Task: estimate the SevenNet-0 (machine-learned potential) result for orthorhombic NbS8V3 (Imm2, orthorhombic) (remark: doubtful: it includes the strain energy of another functional's geometry).
Answer: enthalpy of mixing ΔH_mix from the P63/mmc end members NbS2 and VS2 11.02 meV per atom

Task: estimate the HSE06+D3(BJ) result for monoclinic NbS4V (C2/m, monoclinic) (remark: doubtful: it includes the strain energy of another functional's geometry).
Answer: enthalpy of mixing ΔH_mix from the P63/mmc end members NbS2 and VS2 -15.44 meV per atom